amorphous mixed oxide of indium, gallium and zinc in the atomic proportions 1:1:2, Zn atom (neighbours O at 1.97, 1.98, 2.01 and 2.02 Å; nearest metal Zn at 2.89 Å; 5.1 Å from the defect) at an O vacancy with one H 2.2 Å away (charge 0; as H on metal; the missing O was bonded to 2 Ga and 1 Zn; the metals nearest to the vacant site are Ga at 1.9 Å, Zn at 2.5 Å, Ga at 2.7 Å, Zn at 3.1 Å and Zn at 3.2 Å)
functional: r2SCAN
remark: a learned potential made the glass; this form is never the stable one in HSE06
integrated s spin density within the atom's PAW sphere: 0.004 electrons
p spin population ρ$_p$ inside the atom's PAW sphere: 0.003 electrons
on-site d spin population (PAW sphere): 0.002 electrons

a-InGaZnO$_4$ model prepared by cooling at 3 K/ps, In atom (neighbours O at 2.07, 2.15, 2.18, 2.19, 2.22 and 2.24 Å; nearest metal Zn at 3.02 Å; 3.31 Å from the defect) at an O vacancy with one H 4.1 Å away (charge 0; as H on metal; the missing O was bonded to 1 In, 1 Ga and 1 Zn; the metals nearest to the vacant site are In at 2.2 Å, Zn at 2.3 Å, In at 2.5 Å, Zn at 2.5 Å and Zn at 3.2 Å)
functional: r2SCAN
remark: a learned potential made the glass; the structure isn't a minimum in HSE06; it may ionize in a larger cell; this form is never the stable one in HSE06
integrated s spin density within the atom's PAW sphere: 0.005 electrons
p spin population ρ$_p$ inside the atom's PAW sphere: 0.002 electrons
on-site d spin population (PAW sphere): 0.000 electrons